At the DFT-r2SCAN level, an O atom (bonded to 1 In and 2 Ga; 2.80 Å from the defect) at interstitial H (charge -1; as H on metal; nearest metals Zn at 1.7 Å, In at 1.8 Å, Ga at 2.9 Å, Zn at 3.0 Å and In at 3.2 Å) in amorphous InGaZnO4 (remark: such values missed their lab check; a learned potential made the glass; usually not the lowest form at this charge; includes a lasting rearrangement of the glass) shows a C_Q (e²qQ/h) of ¹⁷O of 5.83 MHz and an EFG tensor asymmetry of 0.27.